## ordered Zr0.4Ti0.6N (010) (space group Immm, orthorhombic), 4.4 Å slab
r2SCAN results
electron work function: 2.64 eV